Calculated properties

According to mBJ, Li2SiS3 (space group Cmc21) has a theoretical E_g^dir − E_g (mBJ) of 0.10 eV.

At the r²SCAN level, RbAl2F7 (space group P4/mmm) shows a ΔH_f of -3.69 eV per atom.

At the r²SCAN+rVV10 level, Cs3Sn2Cl7 (space group Fmm2) shows a mean atomic volume of 35.6 Å3/atom.

At the r²SCAN level, CaRhF7 (space group P21) shows a magnetization M of 0.00 μB per atom.

At the GGA-PBE level, TiMnFe (space group Cmcm) shows a magnetization M of 0.00 μB per atom.

According to r²SCAN+rVV10, Al3SbSe4 (space group P21/m) has a theoretical direct band gap of 1.90 eV.

At the r²SCAN+U level, LiCo2MnO4 (space group P-1) shows a max. atomic moment of 3.44 Bohr magnetons, a saturation magnetization of 1.56 T and an energetic preference for ferromagnetism over the lowest-lying alternative ordering of 7.3 meV per magnetic atom.

At the r²SCAN+rVV10 level, LaSnI (space group P4/nmm) shows a magnetization M of 0.00 μB per atom.

At the r²SCAN level, Sc2HfAu4Al2 (space group Amm2) (non-spin-polarized) shows a ΔH_f of -0.76 eV per atom.

According to HSEsol, Cd2SiTe4 (space group I-42m) has a theoretical direct band gap of 2.43 eV and a mass density of 5.41 g cm⁻³.

According to GGA-PBE, α-La2S3 (non-spin-polarized) has a ΔH_f of -2.21 eV per atom. As measured, La2S3 (rhomb, Pnma) has a formation enthalpy of -1184.1 kJ/mol (298 K).

According to HSE, AlPS4 (space group P-42c) has a theoretical direct band gap of 4.11 eV.

At the r²SCAN level, Sr2MnSnO6 (space group R-3) shows a mass density of 6.11 g cm⁻³, an energy above the lowest-energy combination of other phases of 38 meV/atom and an E_coh per atom of 5.23 eV per atom.

According to GGA-PBE, Ta6OsSi2 (space group I4/mcm) has a ΔH_f of -0.44 eV per atom.

According to r²SCAN, Fe2Ga2GeN5 (space group C2) has a mass density of 5.75 g cm⁻³, an energy above the lowest-energy combination of other phases of 57 meV/atom, an E_coh per atom of 4.57 eV per atom and an electronic DOS g(E_F) of 0.60 per eV per atom.

According to mBJ, Na2BeO2 (space group Ibam) has a theoretical E_g^dir − E_g (mBJ) of 0.16 eV.